Relaxed structures from a DFT study of interstitial F at the coincidence interface of B20 CoSi(001) with TiN(001)

They can include metastable forms and reference structures, such as a clean host or a free molecule. Learned potentials proposed many of the starting structures, and made any amorphous part.

A periodic cell (Co48FN36Si48Ti36), relaxed in r2SCAN with the first 34 atoms held:
169
Lattice="8.7644 0 0 0 8.7644 0 0.3739 -0.2169 22.9423" pbc="T T T"
N 5.925 0.057 19.01
N 5.936 2.935 19.006
N 8.79 2.94 19.036
N 2.962 5.871 19.044
Ti 4.413 7.338 19.049
N 2.968 0.06 19.062
N 8.785 0.053 19.064
N 2.959 2.928 19.065
Ti 4.426 4.424 19.058
Ti 1.547 7.343 19.135
Ti 1.506 1.495 19.152
Ti 1.539 4.403 19.208
Ti 7.34 4.397 19.209
N 8.827 5.878 19.2
Ti 7.326 7.345 19.234
Ti 4.462 1.491 19.299
N 5.85 5.879 19.279
Ti 7.349 1.504 19.689
Co 0.425 5.918 21.166
Co 5.097 5.923 21.295
Si 8.553 8.206 21.546
Co 5.052 1.561 21.612
Si 8.507 3.62 21.563
Si 4.158 3.701 21.565
Si 4.182 8.142 21.558
Co 0.649 1.554 21.657
Si 2.824 1.479 22.137
Si 2.768 5.881 22.097
Si 7.205 1.49 22.332
Co 1.906 3.776 22.336
Si 7.161 5.866 22.259
Co 1.953 8.06 22.337
Co 6.333 3.729 22.407
Co 6.362 8.09 22.392
Co 3.721 3.016 0.722
Si 0.221 5.256 0.703
Si 4.597 5.257 0.691
Co 3.743 7.356 0.666
Co 8.146 7.36 0.666
Si 0.263 0.842 0.771
Si 4.616 0.841 0.765
Co 8.129 3.036 0.77
Si 1.591 3.048 1.525
Si 1.608 7.414 1.512
Si 5.989 7.425 1.537
Co 2.477 0.805 1.595
Co 6.869 0.806 1.609
Si 5.968 3.056 1.56
Co 2.467 5.199 1.567
Co 6.852 5.208 1.594
Co 0.272 1.73 2.882
Co 4.652 1.729 2.874
Si 3.776 3.885 2.91
Si 8.167 3.893 2.93
Co 0.268 6.119 2.86
Co 4.644 6.114 2.85
Si 3.782 8.249 2.906
Si 8.171 8.249 2.912
Si 2.413 1.686 3.717
Si 6.791 1.687 3.731
Si 2.411 6.071 3.709
Si 6.786 6.076 3.722
Co 1.542 3.934 3.768
Co 5.914 3.936 3.773
Co 1.544 8.302 3.761
Co 5.923 8.305 3.767
Co 3.725 3.015 5.038
Co 8.101 3.015 5.041
Co 3.727 7.396 5.045
Co 8.104 7.397 5.048
Si 0.209 0.857 5.085
Si 4.594 0.863 5.088
Si 0.216 5.263 5.085
Si 4.594 5.262 5.093
Co 2.456 0.815 5.928
Si 1.584 3.058 5.885
Si 5.956 3.069 5.895
Co 2.447 5.22 5.942
Co 6.827 5.237 5.948
Si 1.589 7.445 5.903
Si 5.958 7.452 5.916
Co 6.825 0.811 5.953
Co 0.274 1.724 7.191
Co 4.644 1.737 7.211
Si 8.147 3.906 7.218
Co 0.256 6.142 7.221
Co 4.638 6.151 7.232
Si 3.766 3.908 7.25
Si 3.774 8.281 7.313
Si 8.15 8.265 7.302
Si 2.41 1.665 8.046
Si 6.743 1.666 8.074
Co 1.517 3.926 8.077
Co 5.87 3.988 8.066
Si 2.407 6.088 8.099
Si 6.776 6.102 8.12
Co 1.536 8.299 8.114
Co 5.916 8.327 8.178
Co 8.02 2.987 9.212
Co 3.76 2.992 9.333
Si 0.21 5.288 9.446
Co 3.723 7.411 9.433
Si 0.199 0.829 9.491
Co 8.145 7.408 9.477
Si 4.59 5.278 9.621
Si 4.601 0.843 9.663
Si 1.693 2.982 10.086
Si 5.894 3.037 10.108
Co 2.391 5.174 10.239
Co 2.372 0.837 10.262
Co 6.828 5.199 10.267
Si 1.604 7.397 10.342
Si 5.99 7.4 10.313
Co 6.831 0.891 10.441
F 0.205 3.097 11
Ti 8.826 5.859 12.122
Ti 8.841 0.023 12.214
N 7.373 1.439 12.537
Ti 3.032 2.935 12.59
Ti 2.98 5.858 12.605
Ti 2.983 0.02 12.671
Ti 5.891 -0.018 12.684
N 4.449 1.48 12.73
Ti 5.924 2.929 12.685
Ti 5.923 5.878 12.66
N 1.499 7.31 12.695
N 1.474 1.481 12.814
N 1.47 4.425 12.829
N 4.452 4.407 12.756
N 7.414 4.438 12.763
N 4.409 7.312 12.757
N 7.465 7.305 12.809
Ti 8.829 2.952 12.921
N 2.975 0.021 14.793
N 5.917 0.015 14.797
Ti 7.376 1.449 14.812
Ti 1.515 1.46 14.846
Ti 4.434 1.489 14.812
N 2.975 2.942 14.795
N 5.913 2.942 14.81
Ti 1.518 4.424 14.845
N 2.972 5.869 14.803
N 5.914 5.871 14.833
Ti 4.451 7.325 14.845
Ti 7.407 7.321 14.799
N 8.825 0.019 14.858
N 8.822 2.945 14.917
Ti 4.437 4.405 14.85
Ti 7.366 4.438 14.859
Ti 1.491 7.325 14.86
N 8.826 5.865 14.956
N 7.359 1.484 16.931
Ti 2.983 0.034 16.973
Ti 8.783 0.03 17.044
Ti 5.919 0.058 16.978
N 1.508 1.481 17.015
N 4.442 1.491 16.995
Ti 2.988 2.948 16.996
Ti 5.91 2.921 16.98
Ti 8.789 2.938 16.987
N 4.442 4.405 16.985
Ti 2.959 5.865 16.975
Ti 5.903 5.871 16.996
N 1.503 7.338 17.035
N 4.44 7.334 16.982
N 1.508 4.412 17.066
N 7.356 4.419 17.054
Ti 8.819 5.874 17.085
N 7.358 7.327 17.057

A periodic cell (Co48FN36Si48Ti36), relaxed in r2SCAN with the first 34 atoms held:
169
Lattice="8.7644 0 0 0 8.7644 0 0.3739 -0.2169 22.9423" pbc="T T T"
N 5.925 0.057 19.01
N 5.936 2.935 19.006
N 8.79 2.94 19.036
N 2.962 5.871 19.044
Ti 4.413 7.338 19.049
N 2.968 0.06 19.062
N 8.785 0.053 19.064
N 2.959 2.928 19.065
Ti 4.426 4.424 19.058
Ti 1.547 7.343 19.135
Ti 1.506 1.495 19.152
Ti 1.539 4.403 19.208
Ti 7.34 4.397 19.209
N 8.827 5.878 19.2
Ti 7.326 7.345 19.234
Ti 4.462 1.491 19.299
N 5.85 5.879 19.279
Ti 7.349 1.504 19.689
Co 0.425 5.918 21.166
Co 5.097 5.923 21.295
Si 8.553 8.206 21.546
Co 5.052 1.561 21.612
Si 8.507 3.62 21.563
Si 4.158 3.701 21.565
Si 4.182 8.142 21.558
Co 0.649 1.554 21.657
Si 2.824 1.479 22.137
Si 2.768 5.881 22.097
Si 7.205 1.49 22.332
Co 1.906 3.776 22.336
Si 7.161 5.866 22.259
Co 1.953 8.06 22.337
Co 6.333 3.729 22.407
Co 6.362 8.09 22.392
Co 3.731 3.025 0.72
Si 0.228 5.267 0.695
Si 4.606 5.267 0.685
Co 3.751 7.366 0.664
Co 8.152 7.368 0.662
Si 0.273 0.853 0.767
Si 4.626 0.852 0.763
Co 8.137 3.045 0.766
Si 1.603 3.064 1.519
Si 1.621 7.429 1.506
Si 6.001 7.44 1.533
Co 2.489 0.822 1.589
Co 6.878 0.823 1.603
Si 5.98 3.071 1.557
Co 2.478 5.213 1.559
Co 6.862 5.222 1.588
Co 0.286 6.138 2.847
Co 4.661 6.133 2.842
Co 0.29 1.751 2.871
Co 4.669 1.75 2.869
Si 3.794 3.906 2.903
Si 8.186 3.914 2.918
Si 3.801 8.273 2.895
Si 8.19 8.273 2.896
Si 2.435 1.717 3.709
Si 6.813 1.716 3.722
Si 2.434 6.1 3.695
Si 6.805 6.104 3.71
Co 1.565 8.333 3.742
Co 1.563 3.96 3.756
Co 5.935 3.963 3.764
Co 5.942 8.335 3.753
Co 3.749 3.047 5.034
Co 8.127 3.049 5.029
Co 3.759 7.433 5.031
Co 8.126 7.436 5.022
Si 0.237 0.898 5.071
Si 4.623 0.903 5.084
Si 0.239 5.293 5.062
Si 4.62 5.291 5.079
Co 2.48 0.864 5.924
Co 6.852 0.866 5.942
Si 1.611 3.101 5.877
Si 5.987 3.106 5.888
Co 2.479 5.252 5.919
Co 6.859 5.27 5.934
Si 1.622 7.492 5.868
Si 5.989 7.495 5.898
Co 0.307 1.778 7.181
Co 4.68 1.789 7.211
Si 8.174 3.938 7.221
Co 0.295 6.199 7.163
Co 4.676 6.176 7.21
Si 3.791 3.946 7.266
Si 3.819 8.335 7.279
Si 8.187 8.329 7.25
Si 2.456 6.15 8.04
Si 2.441 1.714 8.056
Si 6.805 1.732 8.092
Co 1.543 3.981 8.069
Co 5.932 3.999 8.054
Si 6.808 6.158 8.083
Co 1.565 8.363 8.069
Co 5.953 8.4 8.135
Co 8.131 3.047 9.281
Co 3.733 3.024 9.361
Si 0.282 5.38 9.354
Co 3.788 7.471 9.374
Co 8.18 7.499 9.367
Si 0.248 0.926 9.524
Si 4.627 5.321 9.581
Si 4.656 0.898 9.666
Si 1.541 2.989 10.127
Si 5.913 3.09 10.113
Co 2.437 0.819 10.229
Co 2.505 5.203 10.154
Co 6.749 5.242 10.191
Si 1.646 7.417 10.23
Si 6.038 7.474 10.268
Co 6.896 0.989 10.492
F 8.635 5.204 11.066
Ti 8.848 -0.015 12.17
Ti 2.953 2.917 12.254
N 7.366 1.42 12.513
Ti 2.979 5.82 12.553
Ti 5.884 5.853 12.628
Ti 2.964 0.007 12.666
Ti 5.91 -0.05 12.705
Ti 5.895 2.921 12.721
Ti 8.845 2.924 12.748
N 4.4 7.289 12.747
N 1.468 1.459 12.783
N 4.416 1.479 12.754
N 4.423 4.377 12.764
N 1.493 7.302 12.751
N 7.41 7.309 12.825
N 1.527 4.377 12.855
N 7.338 4.375 12.891
Ti 8.804 5.873 12.925
N 2.97 0.013 14.8
N 5.887 0.015 14.808
Ti 7.38 1.434 14.79
Ti 1.503 1.46 14.815
Ti 4.405 1.483 14.8
N 5.891 2.91 14.816
N 8.81 2.924 14.826
N 2.961 5.854 14.831
Ti 4.437 7.306 14.848
N 8.817 0.008 14.873
N 2.966 2.915 14.859
Ti 1.545 4.358 14.866
Ti 4.41 4.38 14.852
Ti 7.319 4.389 14.891
N 8.818 5.843 14.937
N 5.888 5.852 14.856
Ti 1.506 7.337 14.89
Ti 7.358 7.335 14.878
N 7.355 1.48 16.922
Ti 2.976 0.031 16.975
Ti 8.779 0.034 17.045
Ti 5.917 0.051 16.973
N 1.5 1.478 17.012
N 4.435 1.483 16.999
Ti 2.982 2.939 17.026
Ti 5.903 2.911 16.986
Ti 8.787 2.927 16.999
N 4.433 4.394 16.992
Ti 2.959 5.849 16.981
Ti 5.891 5.859 17.023
Ti 8.812 5.866 17.023
N 4.432 7.327 16.988
N 1.506 4.395 17.068
N 7.349 4.404 17.066
N 1.504 7.336 17.051
N 7.35 7.324 17.068

A periodic cell (Co48FN36Si48Ti36), relaxed in r2SCAN with the first 34 atoms held:
169
Lattice="8.7644 0 0 0 8.7644 0 0.3739 -0.2169 22.9423" pbc="T T T"
N 5.925 0.057 19.01
N 5.936 2.935 19.006
N 8.79 2.94 19.036
N 2.962 5.871 19.044
Ti 4.413 7.338 19.049
N 2.968 0.06 19.062
N 8.785 0.053 19.064
N 2.959 2.928 19.065
Ti 4.426 4.424 19.058
Ti 1.547 7.343 19.135
Ti 1.506 1.495 19.152
Ti 1.539 4.403 19.208
Ti 7.34 4.397 19.209
N 8.827 5.878 19.2
Ti 7.326 7.345 19.234
Ti 4.462 1.491 19.299
N 5.85 5.879 19.279
Ti 7.349 1.504 19.689
Co 0.425 5.918 21.166
Co 5.097 5.923 21.295
Si 8.553 8.206 21.546
Co 5.052 1.561 21.612
Si 8.507 3.62 21.563
Si 4.158 3.701 21.565
Si 4.182 8.142 21.558
Co 0.649 1.554 21.657
Si 2.824 1.479 22.137
Si 2.768 5.881 22.097
Si 7.205 1.49 22.332
Co 1.906 3.776 22.336
Si 7.161 5.866 22.259
Co 1.953 8.06 22.337
Co 6.333 3.729 22.407
Co 6.362 8.09 22.392
Co 3.717 3.025 0.72
Si 0.217 5.265 0.696
Si 4.594 5.266 0.685
Co 3.738 7.366 0.667
Co 8.141 7.369 0.665
Si 0.26 0.851 0.768
Si 4.613 0.85 0.763
Co 8.124 3.045 0.767
Si 1.586 3.063 1.522
Si 1.605 7.428 1.509
Si 5.984 7.439 1.535
Co 2.472 0.822 1.59
Co 6.862 0.823 1.604
Si 5.963 3.07 1.558
Co 2.462 5.213 1.56
Co 6.846 5.223 1.589
Co 0.26 6.138 2.85
Co 4.634 6.133 2.842
Co 0.264 1.751 2.874
Co 4.643 1.751 2.869
Si 3.767 3.905 2.905
Si 8.159 3.912 2.921
Si 3.775 8.272 2.898
Si 8.164 8.271 2.901
Si 2.404 1.716 3.711
Si 6.783 1.713 3.724
Si 2.403 6.097 3.7
Si 6.774 6.102 3.712
Co 1.535 8.332 3.748
Co 1.533 3.961 3.761
Co 5.904 3.962 3.765
Co 5.912 8.335 3.756
Co 3.71 3.049 5.037
Co 8.089 3.046 5.032
Co 3.719 7.433 5.034
Co 8.087 7.435 5.029
Si 0.2 0.895 5.077
Si 4.587 0.903 5.084
Si 0.198 5.291 5.067
Si 4.577 5.29 5.082
Co 2.442 0.868 5.923
Si 1.569 3.105 5.885
Si 5.944 3.105 5.888
Co 2.432 5.254 5.932
Co 6.808 5.27 5.931
Si 1.58 7.486 5.876
Si 5.944 7.492 5.9
Co 6.811 0.865 5.95
Co 0.254 1.784 7.19
Co 4.638 1.795 7.211
Si 8.117 3.922 7.212
Co 0.229 6.185 7.17
Co 4.614 6.178 7.216
Si 3.738 3.95 7.27
Si 3.771 8.335 7.278
Si 8.136 8.321 7.262
Si 2.396 1.725 8.047
Si 6.76 1.738 8.103
Co 1.484 3.994 8.097
Co 5.872 3.999 8.061
Si 2.374 6.144 8.083
Si 6.726 6.168 8.083
Co 1.515 8.377 8.053
Co 5.91 8.401 8.138
Co 8.079 3.068 9.314
Si 8.813 5.294 9.322
Co 3.687 3.025 9.362
Co 3.744 7.486 9.373
Co 8.142 7.471 9.391
Si 0.203 0.918 9.522
Si 4.543 5.323 9.594
Si 4.621 0.907 9.668
Si 1.508 2.955 10.132
Si 5.853 3.091 10.123
Co 2.417 0.842 10.218
Co 2.445 5.232 10.206
Co 6.674 5.247 10.227
Si 1.616 7.509 10.198
Si 5.992 7.486 10.27
Co 6.862 0.994 10.493
F 0.47 5.262 11.025
Ti 8.868 -0.018 12.157
Ti 2.973 2.914 12.234
N 7.381 1.417 12.513
Ti 5.917 5.859 12.539
Ti 5.925 -0.056 12.706
Ti 2.975 0.011 12.658
Ti 5.923 2.926 12.712
Ti 8.874 2.924 12.725
Ti 3.024 5.816 12.684
N 1.491 1.453 12.785
N 4.429 1.478 12.753
N 4.449 4.375 12.772
N 7.394 4.393 12.779
N 1.514 7.303 12.76
N 4.42 7.287 12.751
N 7.427 7.313 12.827
N 1.585 4.345 12.903
Ti 8.811 5.871 12.897
N 2.987 0.011 14.8
N 5.904 0.018 14.81
Ti 7.393 1.435 14.782
Ti 1.518 1.459 14.818
Ti 4.42 1.487 14.795
N 5.913 2.913 14.806
N 8.822 2.923 14.818
N 2.98 5.854 14.835
N 8.828 0.009 14.875
N 2.985 2.912 14.877
Ti 1.557 4.346 14.874
Ti 4.44 4.375 14.852
Ti 7.343 4.397 14.865
N 5.909 5.849 14.856
N 8.835 5.844 14.919
Ti 1.513 7.343 14.884
Ti 4.465 7.308 14.854
Ti 7.373 7.331 14.874
N 7.364 1.481 16.915
Ti 2.985 0.032 16.979
Ti 5.925 0.05 16.974
Ti 8.788 0.033 17.045
N 1.508 1.478 17.013
N 4.444 1.483 17
Ti 2.991 2.936 17.03
Ti 5.914 2.915 16.977
Ti 8.794 2.928 16.999
N 4.444 4.394 16.992
Ti 2.968 5.852 16.972
Ti 5.904 5.858 17.035
Ti 8.818 5.865 17.016
N 1.51 7.336 17.05
N 4.442 7.327 16.988
N 1.513 4.394 17.07
N 7.359 4.404 17.051
N 7.357 7.323 17.064

A periodic cell (Co48FN36Si48Ti36), relaxed in r2SCAN with the first 34 atoms held:
169
Lattice="8.7644 0 0 0 8.7644 0 0.3739 -0.2169 22.9423" pbc="T T T"
N 5.925 0.057 19.01
N 5.936 2.935 19.006
N 8.79 2.94 19.036
N 2.962 5.871 19.044
Ti 4.413 7.338 19.049
N 2.968 0.06 19.062
N 8.785 0.053 19.064
N 2.959 2.928 19.065
Ti 4.426 4.424 19.058
Ti 1.547 7.343 19.135
Ti 1.506 1.495 19.152
Ti 1.539 4.403 19.208
Ti 7.34 4.397 19.209
N 8.827 5.878 19.2
Ti 7.326 7.345 19.234
Ti 4.462 1.491 19.299
N 5.85 5.879 19.279
Ti 7.349 1.504 19.689
Co 0.425 5.918 21.166
Co 5.097 5.923 21.295
Si 8.553 8.206 21.546
Co 5.052 1.561 21.612
Si 8.507 3.62 21.563
Si 4.158 3.701 21.565
Si 4.182 8.142 21.558
Co 0.649 1.554 21.657
Si 2.824 1.479 22.137
Si 2.768 5.881 22.097
Si 7.205 1.49 22.332
Co 1.906 3.776 22.336
Si 7.161 5.866 22.259
Co 1.953 8.06 22.337
Co 6.333 3.729 22.407
Co 6.362 8.09 22.392
Co 3.731 3.002 0.718
Si 0.227 5.244 0.701
Si 4.603 5.245 0.688
Co 3.752 7.343 0.66
Co 8.155 7.347 0.659
Si 0.271 0.829 0.765
Si 4.624 0.829 0.761
Co 8.138 3.023 0.765
Si 1.601 3.025 1.516
Si 1.619 7.391 1.504
Si 5.999 7.403 1.53
Co 2.49 0.781 1.588
Co 6.88 0.783 1.601
Si 5.977 3.034 1.553
Co 2.478 5.175 1.561
Co 6.862 5.186 1.587
Co 4.661 6.081 2.846
Co 0.289 1.697 2.873
Co 4.667 1.696 2.87
Si 3.791 3.852 2.904
Si 8.181 3.86 2.92
Co 0.285 6.085 2.854
Si 3.797 8.217 2.897
Si 8.186 8.216 2.9
Si 2.432 1.645 3.709
Si 6.807 1.645 3.721
Si 2.428 6.029 3.7
Si 6.802 6.031 3.713
Co 1.562 3.889 3.754
Co 5.933 3.891 3.764
Co 1.564 8.258 3.75
Co 5.941 8.261 3.759
Co 3.752 2.967 5.031
Co 8.12 2.967 5.022
Co 3.751 7.343 5.032
Co 8.127 7.341 5.027
Si 0.23 0.806 5.059
Si 4.617 0.813 5.078
Si 0.235 5.203 5.069
Si 4.615 5.207 5.08
Co 2.478 0.754 5.918
Co 6.856 0.754 5.934
Si 1.609 3.005 5.86
Si 5.981 3.006 5.889
Co 2.475 5.153 5.925
Co 6.85 5.157 5.932
Si 1.609 7.381 5.884
Si 5.983 7.382 5.896
Co 0.289 1.683 7.15
Co 4.67 1.672 7.203
Si 8.175 3.83 7.228
Co 0.309 6.044 7.193
Co 4.679 6.059 7.221
Si 3.799 3.842 7.262
Si 3.8 8.204 7.281
Si 8.168 8.176 7.263
Si 2.439 1.622 8.02
Si 6.79 1.604 8.05
Co 1.556 3.853 8.052
Co 5.931 3.895 8.1
Si 2.436 5.985 8.085
Si 6.804 5.977 8.1
Co 1.54 8.215 8.104
Co 5.944 8.224 8.124
Si 0.281 0.859 9.349
Co 8.111 2.916 9.293
Co 8.143 7.207 9.348
Co 3.719 2.934 9.356
Co 3.789 7.29 9.373
Si 0.243 5.109 9.503
Si 4.601 0.765 9.59
Si 4.644 5.164 9.651
Si 1.534 2.892 10.129
Si 5.886 2.896 10.107
Co 2.485 0.704 10.166
Co 6.715 0.774 10.232
Co 2.437 5.082 10.234
Si 1.675 7.25 10.242
Si 6.022 7.297 10.273
Co 6.891 5.009 10.429
F 8.626 0.434 11.005
Ti 8.855 5.905 12.117
Ti 2.956 2.958 12.28
Ti 2.985 0.069 12.633
N 7.38 4.484 12.574
Ti 5.88 0.034 12.697
N 4.429 1.525 12.747
Ti 5.896 2.967 12.705
Ti 2.974 5.887 12.655
Ti 5.922 5.936 12.708
N 1.487 7.342 12.747
N 4.406 7.359 12.75
N 1.512 1.523 12.826
N 7.353 1.52 12.797
Ti 8.826 2.991 12.754
N 4.417 4.421 12.769
N 1.465 4.463 12.783
N 7.424 7.334 12.838
Ti 8.812 0.026 12.915
N 2.964 0.049 14.812
N 5.893 0.051 14.82
Ti 4.414 1.524 14.818
Ti 7.327 1.52 14.836
N 2.964 2.979 14.847
N 5.894 2.987 14.811
N 8.811 2.975 14.829
Ti 1.501 4.44 14.809
Ti 4.406 4.413 14.834
N 2.97 5.888 14.808
N 5.889 5.884 14.838
N 8.819 0.057 14.904
Ti 1.548 1.544 14.861
Ti 7.375 4.462 14.854
Ti 1.504 7.322 14.899
Ti 7.366 7.32 14.88
Ti 4.435 7.358 14.852
N 8.818 5.887 14.95
Ti 2.989 0.052 16.985
Ti 5.909 0.075 16.995
Ti 8.779 0.052 17.002
N 1.505 1.503 17.021
N 4.435 1.507 17.006
N 7.358 1.507 16.97
Ti 5.91 2.932 16.982
Ti 2.982 2.964 17.026
Ti 8.789 2.962 16.999
N 4.436 4.419 16.989
N 7.351 4.429 17.036
Ti 2.949 5.874 16.97
Ti 5.898 5.881 16.977
N 4.436 7.346 16.988
N 1.502 4.418 17.055
Ti 8.816 5.876 17.088
N 1.503 7.349 17.054
N 7.35 7.334 17.068

A periodic cell (Co48FN36Si48Ti36), relaxed in r2SCAN with the first 34 atoms held:
169
Lattice="8.7644 0 0 0 8.7644 0 0.3739 -0.2169 22.9423" pbc="T T T"
N 5.925 0.057 19.01
N 5.936 2.935 19.006
N 8.79 2.94 19.036
N 2.962 5.871 19.044
Ti 4.413 7.338 19.049
N 2.968 0.06 19.062
N 8.785 0.053 19.064
N 2.959 2.928 19.065
Ti 4.426 4.424 19.058
Ti 1.547 7.343 19.135
Ti 1.506 1.495 19.152
Ti 1.539 4.403 19.208
Ti 7.34 4.397 19.209
N 8.827 5.878 19.2
Ti 7.326 7.345 19.234
Ti 4.462 1.491 19.299
N 5.85 5.879 19.279
Ti 7.349 1.504 19.689
Co 0.425 5.918 21.166
Co 5.097 5.923 21.295
Si 8.553 8.206 21.546
Co 5.052 1.561 21.612
Si 8.507 3.62 21.563
Si 4.158 3.701 21.565
Si 4.182 8.142 21.558
Co 0.649 1.554 21.657
Si 2.824 1.479 22.137
Si 2.768 5.881 22.097
Si 7.205 1.49 22.332
Co 1.906 3.776 22.336
Si 7.161 5.866 22.259
Co 1.953 8.06 22.337
Co 6.333 3.729 22.407
Co 6.362 8.09 22.392
Co 3.717 3.025 0.72
Si 0.218 5.265 0.697
Si 4.594 5.267 0.684
Co 3.739 7.367 0.667
Co 8.142 7.369 0.666
Si 0.26 0.85 0.769
Si 4.613 0.851 0.763
Co 8.125 3.045 0.768
Si 1.587 3.064 1.522
Si 1.604 7.43 1.51
Si 5.986 7.439 1.535
Co 2.472 0.822 1.591
Co 6.862 0.823 1.605
Si 5.964 3.07 1.557
Co 2.462 5.215 1.56
Co 6.847 5.224 1.589
Co 4.635 6.135 2.842
Co 0.265 1.752 2.875
Co 4.642 1.751 2.869
Si 3.768 3.906 2.903
Si 8.16 3.914 2.923
Co 0.26 6.14 2.853
Si 3.775 8.273 2.899
Si 8.165 8.272 2.905
Si 2.405 1.716 3.712
Si 6.783 1.717 3.724
Si 2.403 6.099 3.699
Si 6.778 6.104 3.713
Co 1.533 3.962 3.759
Co 5.906 3.963 3.763
Co 1.536 8.333 3.756
Co 5.913 8.335 3.758
Co 3.711 3.05 5.034
Co 8.089 3.052 5.036
Co 3.715 7.433 5.036
Co 8.095 7.435 5.037
Si 0.202 0.901 5.075
Si 4.583 0.905 5.085
Si 0.203 5.292 5.075
Si 4.58 5.29 5.075
Co 2.436 0.866 5.934
Co 6.811 0.874 5.944
Si 1.573 3.103 5.879
Si 5.946 3.108 5.891
Co 2.439 5.255 5.923
Co 6.812 5.264 5.929
Si 1.578 7.487 5.897
Si 5.947 7.497 5.899
Co 0.241 1.796 7.185
Co 4.621 1.804 7.209
Si 8.13 3.95 7.239
Co 0.258 6.17 7.197
Co 4.628 6.175 7.2
Si 8.144 8.329 7.236
Si 3.742 3.947 7.271
Si 3.768 8.335 7.264
Si 2.383 1.736 8.061
Si 6.747 1.751 8.095
Co 1.511 3.986 8.066
Co 5.874 4.006 8.077
Si 2.397 6.131 8.066
Si 6.733 6.122 8.069
Co 1.517 8.346 8.127
Co 5.877 8.429 8.121
Co 8.068 3.086 9.33
Co 8.01 7.45 9.255
Co 3.81 7.458 9.348
Si 0.167 0.988 9.424
Co 3.671 3.049 9.39
Si 0.187 5.265 9.481
Si 4.583 5.305 9.617
Si 4.594 0.927 9.664
Si 5.857 3.1 10.132
Co 2.389 0.866 10.228
Si 1.478 3.066 10.155
Co 2.384 5.275 10.217
Si 1.799 7.442 10.237
Co 6.799 5.232 10.264
Si 5.96 7.469 10.253
Co 6.809 1.003 10.456
F 0.184 7.601 11.04
Ti 8.847 5.798 12.24
Ti 2.963 2.939 12.255
N 7.369 1.412 12.54
Ti 2.988 5.851 12.647
Ti 5.938 5.872 12.597
Ti 3.008 0.017 12.709
Ti 5.899 -0.046 12.688
N 1.532 1.444 12.725
Ti 5.916 2.898 12.69
Ti 8.855 2.907 12.71
Ti 8.83 -0.025 12.837
N 4.437 1.481 12.756
N 1.492 4.405 12.822
N 4.433 4.385 12.773
N 7.435 4.403 12.752
N 4.421 7.29 12.752
N 7.408 7.249 12.9
N 1.541 7.265 12.908
N 2.986 0.014 14.817
N 5.911 0.01 14.816
N 8.832 0.012 14.848
Ti 1.55 1.496 14.846
Ti 4.431 1.493 14.81
Ti 7.357 1.467 14.784
N 2.979 2.933 14.844
N 5.914 2.935 14.802
N 8.827 2.924 14.812
Ti 1.516 4.387 14.822
Ti 4.433 4.373 14.829
Ti 7.385 4.408 14.826
N 2.989 5.841 14.837
N 5.906 5.836 14.848
Ti 1.531 7.283 14.907
Ti 4.463 7.309 14.861
Ti 7.371 7.273 14.887
N 8.832 5.843 14.957
N 7.365 1.482 16.925
Ti 2.997 0.032 16.976
Ti 8.786 0.029 16.999
Ti 5.921 0.055 16.99
N 1.511 1.483 17.003
N 4.445 1.488 16.999
Ti 2.988 2.945 17.023
Ti 5.921 2.911 16.978
Ti 8.794 2.936 16.998
N 4.445 4.395 16.987
N 7.361 4.405 17.045
Ti 2.962 5.849 16.987
Ti 5.904 5.856 17.02
N 4.446 7.325 16.991
N 1.508 4.396 17.061
Ti 8.822 5.855 17.095
N 1.508 7.328 17.064
N 7.358 7.316 17.071
